Computed values

HSE06 gives CaRhSi(100) surface (space group P4/nmm, No. 129) (slab thickness = 10.2 Å) a calculated band gap of 0.00 eV.
r2SCAN predicts that an In(Al) center (site 2 of 4) in Al4HfZr2C6 (space group R3m, No. 160) (substitution level 1/16) has a substitution energy E_sub of 2.27 eV.
PET-OMat-S (machine-learned potential) gives Co4AgAl5 (space group P4/mmm, No. 123) a minimum optical phonon frequency ω_min at the Γ point (imaginary modes negative) of 61.52 cm-1.
vdW-DF3-opt1 predicts that PtAu(100) surface (space group Cmmm, No. 65) (slab thickness = 8.3 Å) (remark: doubtful: it includes the strain energy of another functional's geometry) has a surface energy per unit area of 2.18 J/m².
r2SCAN gives a Zn(Li) center in LiCd2GaSe4 (space group I-4, No. 82) (substitution level 1/4) a substitution energy E_sub of 2.22 eV.
r2SCAN gives the (010) surface of Sr2Sc2O5 (space group C2/m) (4.1 Å film) an electron affinity χ of 1.15 eV.
BEEF-vdW gives the (111) surface of K2VBr6 (space group Fm-3m) (11.7 Å film) a total magnetic moment per atom of 0.11 μ_B/atom.
r2SCAN predicts that Ba2F5 (space group Ibam, No. 72) has an a-axis lattice constant of 6.944 angstrom, a unit cell dimension b of 13.70 angstrom and a c-axis length of 4.952 angstrom.
r²SCAN+rVV10 gives a neutral Zn vacancy (site 1 of 2) in CdZn3Se4 (space group Pmm2) (32-atom cell) (remark: doubtful: the moment doesn't fit the electron count, so bands are partly filled on this k-mesh) a total spin magnetic moment of the cell of 0.889 μB and a maximum spin magnetic moment on a single atom of 0.161 μB.
r2SCAN predicts that PbSn2HgSe4 (space group P2/m, No. 10) has a density of states N(E) averaged over approximately EF ± 0.4 eV of 0.284 states/eV per atom.
r²SCAN+D3(BJ) gives V5InB2 (space group Immm, No. 71) a volume of 12.6 Å³/atom.
PBEsol+DMFT gives BaVNiAs2 (space group I-4m2, No. 119) a maximum dynamically screened moment of a d shell in the paramagnetic state of 1.062 μB and a highest instantaneous on-site magnetic moment of the d electrons of 2.147 μB.
PBEsol predicts that RhIn2 (space group Fm-3m, No. 225) has a density of states N(E) averaged over approximately EF ± 0.2 eV of 0.510 states/eV per atom, a ⟨vF⟩ of 8.547 10⁵ m/s, an isotropic shear modulus μ (Hill approximation) of 31.89 GPa, an E_Hill of 87.17 GPa, an elastic modulus C11 of 151.4 GPa and an elastic modulus C12 of 87.88 GPa.
r²SCAN+rVV10 predicts that a Sn(W) center in wolframite-type zinc tungstate (substitution level 1/4) has a total spin magnetic moment of the cell of 2 μB and a maximum spin magnetic moment on a single atom of 0.711 μB.
LDA gives the (11-20) surface of SrMgZn2Ge2 (space group P-3m1) (4.3 Å film) a work function φ of 3.78 eV.
PBEsol gives a neutral N vacancy in KAg3CdC6N6 (space group P312) (34-atom cell) an avg. 1NN radial relaxation around the defect (+ outward, − inward) of -0.192 angstrom and a displacement d_max of the most displaced host atom of 1.117 angstrom.
MACE-MPA-0 (machine-learned potential) predicts that Sr3CoRh2Ir3Ge6 (space group F222, No. 22) has a transverse sound velocity vt of the polycrystalline aggregate of 2.295 km/s and a Debye temperature (elastic) of 282.1 K.
AM05 gives Ru2Co5(0001) surface (space group R-3m, No. 166) (slab thickness = 14.2 Å) a density of states N(E) averaged over approximately EF ± 0.2 eV of 1.548 states/eV per atom, a spin polarisation near the Fermi level of -35.61 % and a maximum spin magnetic moment on a single atom of 1.678 μB.
r²SCAN+D4+SOC gives a Ga(Si)^× center in Ba2Ga3Si (space group Fmmm, No. 69) (24-atom simulation cell, with respect to the elemental phases) a defect formation energy of 0.12 eV.
PBEsol predicts that a neutral Au-on-Zr antisite (14-fold site) in Zr3AuC (space group Cmcm) (30-atom cell, from the pure elements) has a defect formation energy of 2.13 eV.
HSE06 gives Ti3Te4(110) surface (space group C2/m, No. 12) (slab thickness = 7.1 Å) a calculated band gap of 0.31 eV.
HSE06+D3(BJ) predicts that Ga2SeS (space group R-3m, No. 166) has a calculated largest gap near EF of 1.933 eV and a calculated HOMO-LUMO energy gap ΔEHL of 1.933 eV.
PBEsol gives Sr2AlO4(001) surface (space group I4/mmm, No. 139) (slab thickness = 18.7 Å) a density of states N(E) averaged over approximately EF ± 0.2 eV of 1.073 states/eV per atom.
HSE06 predicts that an Au(Pt) center (site 3 of 3) in NbV4Pt5 (space group P4/mmm, No. 123) (with 20% gold) has a density of states N(E) averaged over approximately EF ± 0.4 eV of 0.520 states/eV per atom.
PBEsol+D3(BJ) gives a Vac(H)^× center in lithium hydroxide (space group P4/nmm, No. 129) (calculated in a cell of 24 atoms) (remark: doubtful) a calculated largest gap near EF of 3.484 eV.
LDA gives Pb6Sn2Te5S3 (space group Cm, No. 8) (remark: doubtful: it includes the strain energy of another functional's geometry) an excess enthalpy over a mechanical mixture of R-3m Pb3SnS4 and R-3m Pb3SnTe4 of 62.97 meV atom⁻¹.
HSEsol gives Ta2Ni3(100) surface (space group P4/nmm, No. 129) (slab thickness = 6.3 Å) a work function φ of 4.23 eV.
vdW-DF3-opt2 predicts that a Sb(Pt) center in Cr3Si-type V3Pt (substitution level 1/8) (remark: doubtful: it includes the strain energy of another functional's geometry) has a substitution energy E_sub of 1.13 eV.
PBEsol gives a Ti(Zr) center (next to 6 S) in a sheet of Hf3Zr2S8Te2 (substitution level 1/4) a work function φ of 5.15 eV.
PBEsol gives CrSnO4(100) surface (space group I-4m2, No. 119) (slab thickness = 7.6 Å) a work function φ of 5.26 eV.
HSE06 gives magnesium boron nitride(0001) surface (space group P6_3/m, No. 176) (slab thickness = 11.2 Å) an electron affinity χ of 2.44 eV.
MACE-MPA-0 (machine-learned potential) gives AgAu3Al2 (space group Amm2) (remark: doubtful: the cell and its end members may not have kept one structure) an excess enthalpy over a mechanical mixture of I4/mmm Au2Al and I4/mmm Ag2Al of -17.12 meV atom⁻¹.